First-principles data

Calculations on Mg cluster with 6 atoms on Ti(0001) (lowest-energy 2D structure, lying flat) with DFT-PBEsol (remark: the program warned about an electronic state; the slab's magnetism may be an artefact) yield a minimum Mg-Mg interatomic distance in the cluster of 3.21 Å, a shortest distance to a surface Ti atom of 2.72 Å, a cluster-projected net spin moment, Hirshfeld scheme of 0.0 μ_B and an E$_{adh}$, frozen free-cluster reference (positive = bound) of 10.82 eV.